compound  symmetry  functional  result
LiCl3  P21/m  r2SCAN+rVV10  effective hole mass parallel to b 1.2 m_e; hole mass 22° off the bc-plane normal 5.9 m_e
V$_{2}$ZnCaO$_{6}$  P-1  r2SCAN+U  hole mass 10° off the a-axis 2.0 m_e; hole effective mass at 14 degrees from the direction perpendicular to the ab plane 9.3 m_e; hole effective mass at 3° from the normal to the ac plane 47 m_e
VTiLaO$_{6}$  P3  r²SCAN  hole effective mass in the ab plane 2.3 m_e; m$_{h}$* (∥ c) 2.5 m_e
Li2PbSiSe2S2  C2  r²SCAN  hole mass 17° off the a-axis 0.48 m_e; effective hole mass parallel to b 0.58 m_e; hole effective mass at 17 degrees from the direction perpendicular to the ab plane 1.1 m_e
K2NbBr6  P21/c  r2SCAN+rVV10  effective hole mass parallel to b 2.7 m_e; hole mass 5° off the bc-plane normal 3.2 m_e; hole effective mass at 5 degrees from the crystallographic c direction 5.7 m_e
IrLa$_{2}$Rb$_{2}$O$_{7}$  R-3c  r²SCAN  hole effective mass in the ab plane 5.9 m_e
C$_{12}$H$_{9}$BrCl$_{3}$NO  P-1  r2SCAN+rVV10  hole mass 3° off the a-axis 5.6 m_e; m$_{h}$* at 15° from [011] 22 m_e
LiCs$_{2}$P  Cmcm  r2SCAN+rVV10  a-axis hole effective mass 1.6 m_e; m$_{h}$* (∥ c) 3.0 m_e; effective hole mass parallel to b 5.4 m_e